{"compound": "Pb4Hf3TeO13", "space_group": "R3m", "method": "DFT-HSE06", "calculated minimum direct energy gap [eV]": 3.29, "ρ [g/cm3]": 9.20, "signed distance to the hull of all other phases (positive above) [meV atom⁻¹]": -10}
{"compound": "kesterite Ag₂ZnSiSe₄", "method": "r2SCANh", "calculated minimum direct energy gap [eV]": 2.03, "calculated electronic band gap Eg with SOC included [eV]": 1.98, "ρ [g/cm3]": 5.39, "signed distance to the hull of all other phases (positive above) [meV atom⁻¹]": 2}